Computed values

| compound | case | theory | remark | Hf 4f7/2 binding energy (referenced to the vacuum level of the adsorbate-free surface, calibrated to one measured line) [eV] |
|---|---|---|---|---|
| bare monoclinic HfO2(001) | surface Hf atom (bonded to 6 O; 0.9 Å below the adsorbate-free surface's top heavy atom) beside reacted HCOOH (split into CHO2 (on Hf) and H (on O)), coverage 0.95 per nm² | HSE06 ΔSCF on r²SCAN+rVV10 geometries | its lab check passed, but had no case like this; the surface is metastable, as it has a lower form; its calibration, in a metal, may not carry over; other products may be lower; less sure for a transition metal in a compound | 22.13 |